Calculated properties

crystal & symmetry & system & functional & remark & result \\
\hline
gas-phase ion-pair dissociation e⁻ + SiH2(SH) → SiH(SH)⁺ + H⁻ + e⁻ & - & - & r2SCAN-D4//ωB97X-D3(BJ) & not checked against measurements & thermodynamic threshold energy at 0 K 10.40 eV \\
amorphous In-Ga-Zn-O (In:Ga:Zn = 1:4:1) & - & O atom (bonded to 2 Ga and 1 Zn at 1.81 to 1.92 Å), defect-free, quenched sample 2 & LAK on r2SCAN geometries & such values missed their lab check; a learned potential made the glass & ¹⁷O NMR quadrupolar coupling parameter C_Q 4.51 MHz \\
gas-phase dissociation GaMe2(hfac) → GaMe(hfac) + CH3 & - & hfac: hexafluoroacetylacetonato & PBE0-D3(BJ)//ωB97X-D3(BJ) & not checked against measurements & D_0 2.86 eV \\
methylated a-SiO2 (SiOCH model) with 2.8 Si-CH3 and 1.4 OH per nm² & - & reaction OH* + BuNH2 → C4H10N* + H2O (BuNH2 = butylamine), 1.45 nm² cell & r2SCAN+rVV10 & one patch of a glass that a learned potential made; the slab may have a lower form & dTS(H–O) of the bond formed in the reaction 1.19 angstrom; dTS(Si–N) of the bond formed in the reaction 1.83 angstrom; dTS(N–H) of the bond cleaved in the reaction 1.32 angstrom; dTS(Si–O) of the bond cleaved in the reaction 1.98 angstrom; lower bound on the imaginary frequency along the reaction coordinate at the transition state 1043 cm^-1; zero-point energy of the transition state less that of the separated reactants -0.04 eV \\
Ni_Pt defect in a free-standing 1T-PtSe2 monolayer & - & - & HSE06 & such sites, shapes and spins missed their lab check & net spin polarization N_↑ − N_↓ in the 0 charge state 0.0 μ_B; minimum Ni–Se distance for defect charge 0 2.40 angstrom; net Bader charge of Ni in the 0 charge state 0.48 e; net spin polarization N_↑ − N_↓ in the -1 charge state 1 μ_B; minimum Ni–Se distance for defect charge -1 2.41 angstrom; net Bader charge of Ni in the -1 charge state 0.63 e \\
amorphous In-Ga mixed oxide with a molar In-to-Ga ratio of 1:2 & - & O atom (bonded to 1 In and 2 Ga; 3.17 Å from the defect) at an O vacancy holding two H (charge +2; as one H on metal and a hydroxyl; the missing O was bonded to 1 In and 2 Ga; nearest metals Ga at 1.8 Å, In at 2.1 Å, Ga at 2.2 Å, In at 3.3 Å and Ga at 3.6 Å) & HSE06 on r2SCAN geometries & such values missed their lab check; a learned potential made the glass; the structure isn't a minimum in HSE06 & ¹⁷O NMR quadrupolar coupling parameter C_Q -5.59 MHz \\
molybdenum–iridium neutral-atom pair in isolation & - & lowest electronic state found, spin-unrestricted & scalar-relativistic r2SCAN & spin-contaminated, so the true ground state's may differ & N↑ − N↓ at 0.35 Å separation 1; N↑ − N↓ at 0.4 Å separation 1 \\
monoclinic hafnia & P21/c, no. 14 & nitrogen-fluorine pair (N_O–F_O), in its lowest form at each charge & DD-r2SCAN & not checked against measurements & (0/-1) level relative to the valence band maximum 6.21 eV; pressure coefficient of the energy separation from the VBM up to the (0/-1) level 23 meV/GPa; pressure coefficient of the (0/-1) transition level relative to the conduction band, as depth below the CBM -15 meV/GPa \\
the reaction AlH3(N(CH3)3)* → AlH2(N(CH3)3)* + H* on Al/Ni-terminated NiAl(110) precovered with 4.3 CO per nm² & - & 0.94 nm² cell & harmonic transition-state theory on RPBE//rev-vdW-DF2 & may be too fast, as any rise to the separated fragments isn't counted & log10 k_fwd (s⁻¹) at 200 °C 11.9; log10 k_fwd (s⁻¹) at 300 °C 12.0; log10 k_fwd (s⁻¹) at 400 °C 12.2; log10(reaction probability per collision from the gas) at 300 °C, site blocking by the layer ignored 0.0 \\
an isolated pair of neutral Ne and Ta atoms & - & lowest electronic state found, spin-unrestricted & scalar-relativistic r2SCAN & - & N↑ − N↓ at 0.6 Å separation 1; N↑ − N↓ at 0.7 Å separation 1; N↑ − N↓ at 0.8 Å separation 1; N↑ − N↓ at 0.9 Å separation 1; N↑ − N↓ at 1 Å separation 1; N↑ − N↓ at 1.1 Å separation 1 \\
amorphous Al2O3 surface at a coverage of 7.2 OH per nm² & - & C atom (in C3H9Si; bonded to 3 H and Si; one of 3 alike) of reacted SiMe3Cl (split into C3H9Si (on O) and Cl (with no bond to the surface)), coverage 0.90 per nm² & HSE06 ΔSCF on r2SCAN+rVV10 geometries & its lab check passed, but had no case like this; one small patch, and a learned potential made the glass; the surface is metastable, as it has a lower form; other products may be lower & C 1s core-electron binding energy (CEBE) from the adsorbate-free substrate's vacuum level on a scale anchored to one measured line 289.19 eV \\
one Zn adatom on free-standing monolayer 1H-MoS2 with a 21.8° pentagon-heptagon tilt boundary containing Mo-Mo bonds & - & - & r2SCAN+rVV10 & this method missed its lab check & binding energy at the most stable site, relative to the free atom (positive = bound) 1.61 eV; transition-state energy for penetration relative to the free atom -0.76 eV; energy at the most stable site relative to bulk Zn 0.07 eV; formation energy of the pass-through transition state, referenced to bulk Zn 0.92 eV; ΔE at the most stable site, relative to an adatom on the defect-free sheet -1.42 eV; relative energy of the pass-through transition state (zero: adatom on pristine sheet) -0.57 eV \\
Ge(100)-(2×1), with one H on each dimer atom & - & Si atom (in C3H9Si; bonded to 3 C, and to Ge of the surface) of the adsorbed product of the step Ge-H* + SiMe3(NMe2) → Ge-SiMe3* + HNMe2, coverage 0.78 per nm² & PBEsol ΔSCF on r2SCAN+rVV10 geometries & not checked against measurements; the product may have lower forms & Si 2p3/2 XPS chemical shift vs. Si bonded to N and 3 C in gas-phase DMATMS -1.33 eV \\
amorphous In-Ga-Zn-O (In:Ga:Zn = 1:1:4) & - & O atom (neighbours Ga at 1.86 Å (which has 4 O), Zn at 1.90 Å (4 O), Zn at 1.96 Å (4 O), Zn at 2.09 Å (5 O)), defect-free, quenched sample 1, 1 eV broadening, energy scale calibrated to ZnO's measured peak & r2SCAN with half a core hole & such values missed their lab check; a learned potential made the glass & O K-edge absorption threshold (taken at a cross-section of 0.25 Mb) 532.91 eV; O K-edge XAS centroid (528–548 eV) 539.25 eV; O K-edge NEXAFS peak energy (sole peak) 538.3 eV \\
an isolated pair of neutral Ne and Hf atoms & - & lowest electronic state found, the interaction energy over the bare nuclei's repulsion & scalar-relativistic r2SCAN & not checked against measurements & φ(r = 0.25 Å) 0.166; φ(r = 0.3 Å) 0.128; φ(r = 0.35 Å) 0.0993; φ(r = 0.4 Å) 0.0780; φ(r = 0.45 Å) 0.0624; φ(r = 0.5 Å) 0.0504 \\
amorphous-phase InGaZnO4 & - & In atom (bonded to 6 O; 3.30 Å from the defect) at interstitial H (charge -1; as H on metal; nearest metals Zn at 1.7 Å, Ga at 1.9 Å, In at 3.0 Å, In at 3.3 Å and Zn at 3.4 Å) & HSE06 on r2SCAN geometries & such values missed their lab check, which had only other elements; a learned potential made the glass; usually not the lowest form at this charge & ¹¹⁵In C_Q -216 MHz \\
diamond cubic silicon & - & substitutional indium, charge 0, spin 1/2, about Cs symmetry, nucleus: Si with 4 Si at 2.35 to 2.36 Å, 3.72 Å from the atom with the most spin & DD-PBE0 on HSE06 geometries & the cell is far too small for this state & Voronoi spin population of the atom 0.022 electrons \\
ZrO2 (polar orthorhombic Pca2₁) doped with Ca on 3.12% of the cation sublattice and charge-balanced by vacancies on 1.56% of O sites & - & (111) film at 0% biaxial strain, one quasi-random Zr31CaO63 cell, uniform polarization reversal with the polar and spacer layers swapping roles & r2SCAN+rVV10 & not checked against measurements & polarisation switching barrier 41.8 meV per formula unit; end-point energy difference of the switching path (final minus initial) at fixed dopant arrangement 18.6 meV per formula unit; spontaneous polarisation along c, taken as half the switched charge 49.2 μC/cm2; out-of-plane spontaneous polarization 28.7 μC/cm2 \\
amorphous In-Zn mixed oxide with a molar In-to-Zn ratio of 1:1 & - & hydroxyl's O at interstitial H (charge +1) & LAK on r2SCAN geometries & such values missed their lab check; a learned potential made the glass; some sites aren't minima in HSE06; most sites include a lasting rearrangement of the glass & average absolute ¹⁷O quadrupole coupling constant C_Q for the 3 sites where O is bonded to 1 In and 2 Zn 5.91 MHz; size of the quadrupole coupling C_Q of ¹⁷O (mean over the 3 sites where it's bonded to 3 Zn) 4.02 MHz \\
the gas-phase dissociative electron attachment e⁻ + HfClBr3 → HfBr3 + Cl⁻ & - & - & ωB97M-V//ωB97X-D3(BJ) & not checked against measurements & thermodynamic threshold energy at 0 K 1.62 eV \\
the gas-phase dissociation PGMEA → CH3OCH2CH(O)CH3 + CH3CO & - & parent molecule: 1-methoxy-2-propyl acetate & PBE0-D3(BJ)//ωB97X-D3(BJ) & not checked against measurements & D_0 4.13 eV \\
reaction HiPr-amd* → iPr-amd* + H* on Si-terminated NiSi2(111) & - & HiPr-amd: N,N'-diisopropylacetamidine, iPr-amd: N,N'-diisopropylacetamidinate & harmonic transition-state theory on optB88-vdW//rev-vdW-DF2 & the same calculation in rev-vdW-DF2 missed its lab check on barriers & log10 k_fwd (s⁻¹) at 200 °C 6.9; log10 k_fwd (s⁻¹) at 300 °C 8.0; log10 k_fwd (s⁻¹) at 400 °C 8.7; lg(k_rev/s⁻¹) at 300 °C, site-normalised, unit coverages 5.3; log10 of the probability of reaction per surface impingement from the gas at 300 °C 0.0 \\
O vacancy near the amorphous HfO2/amorphous InGaZn4O7 interface & - & 6.7 Å into the amorphous InGaZn4O7 from interface 1, total charge +2, reaction: H in the O vacancy + H on a nearby anion → the vacancy + H2 & HSE06 + transition-state theory with a kT/h prefactor & one path at one site in one model; not checked against measurements & log10 of the backward rate constant in s⁻¹, including ZPE correction, at 125 °C 8.1; log10 of the backward rate constant in s⁻¹, including ZPE correction, at 400 °C 10.3 \\
gas-phase reaction BHBr2 → BBr + HBr & - & - & r2SCAN-D4//ωB97M-V & the same calculation in ωB97M-V missed its lab check on main-group barriers; the saddle lies below the separated products & one-step enthalpy of activation, 298 K 314.2 kJ/mol \\
In-O bond-breaking reaction in wet etching of In silicate (cluster model [In(OH)3-OSi(OH)3]⁻) by aqueous H3PO4 & - & 3 further explicit waters, etchant at 1 mol/L, a path on which the metal first binds the new group & LC-ωPBE-D3(BJ)/SMD//B3LYP-D4 & this method missed its lab check; the metal has fewer neighbors than in many solids, so may react far more easily than its film; the metal may hold too few waters; ωB97M-V's barriers on metals are below measured ones; forms with a further bridge, which can be much lower, were left out & Gibbs energy of activation at 25 °C taken as the largest increase from the reactants or any preceding minimum on or off the reaction path 36.2 kJ/mol; lg(k/s⁻¹) per bond from Eyring theory at 25 °C and c(etchant) = 1 mol/L 6.5 \\
SiBrN(CH3)2* → N(CH3)2* + SiBr* on Si-terminated C54-TiSi2(111) & - & - & r2SCAN+rVV10//rev-vdW-DF2 & not checked against measurements & ΔE_rxn (species adsorbed separately) 0.16 eV \\
short-circuited Mo(110)/Pca2_1-HfO2(001)/Mo(110) heterostructure & - & 6 cation planes thick, bcc Mo strained to fit the film, abrupt single-domain model, polarization counted from cubic fluorite & PBEsol on r2SCAN+rVV10 geometries & the same calculation in r2SCAN+rVV10 missed its lab check; the film is so thin that its interfaces distort its middle; includes any change in the interface's bonding & Φn(P away from electrode) − Φn(P toward electrode) -0.19 eV \\
amorphous indium zinc oxide (In:Zn = 2:1 in atomic ratio) with interstitial hydrogen & - & - & r²SCAN & a learned potential made the glass; not checked against measurements; the RPA puts such levels lower in energy; some of its traps are shallow in r2SCAN, and may ionise in a larger cell & sample-to-sample standard deviation of the ε(+1/-1) charge transition level, each charge state at its most stable site 0.15 eV \\
coherently strained Ta film on clean W-terminated WC(0001) & - & - & rev-vdW-DF2 & the same calculation in r2SCAN+rVV10 missed its lab check on wetting & wetting energy per atom for monolayer 1 (relative to unstrained bulk metal, negative if wetting is favorable) -0.07 eV; energy per atom to add ML 2, referenced to strain-free bulk metal 0.06 eV; energy per atom to add ML 3, referenced to strain-free bulk metal 0.10 eV; energy per unit area to cover the bare substrate with one monolayer taken from the bulk metal -0.16 J/m2; Eb(1 ML) = (E_slab + N E_atom − EML/slab)/N 8.33 eV \\
a single Ir adatom on Cu(110) under 1.5% of biaxial compression & - & - & r2SCAN+rVV10 & this method missed its lab check on metal adatoms; the adatom is metastable, as it's lower once it enters or rearranges the surface & adsorption energy relative to the free atom (negative = bound) -5.602 eV \\
gas-phase ion-pair formation e⁻ + Ti(OMe)4 → Ti(OMe)3⁺ + OCH3⁻ + e⁻ & - & - & r2SCAN-D4//ωB97X-D3(BJ) & not checked against measurements & thermodynamic threshold energy at 0 K 9.06 eV \\
bare Ru(0001) vs. hydroxylated m-ZrO2(-111), σ(μ-OH) = 4.5 nm⁻² & - & initial uptake of bis(ethylcyclopentadienyl)ruthenium after the inhibitor butanal (100 Pa; a layer with a one-molecule gap in each cell wherever it stays), precursor at 10 Pa & transition-state theory on rev-vdW-DF2//r2SCAN+rVV10 (no better than guessing on published processes) & this method missed its lab check on sticking probabilities; first steps on ideal surfaces, not a film's selectivity; this approach missed its lab check on selectivity; uptake on Ru(0001) may be too high; uptake on ZrO2 is rough & log10[uptake rate on Ru(0001) / uptake rate on ZrO2] at 150 °C 16.8; log10[uptake rate on Ru(0001) / uptake rate on ZrO2] at 250 °C 14.2; log10[uptake rate on Ru(0001) / uptake rate on ZrO2] at 350 °C 12.1 \\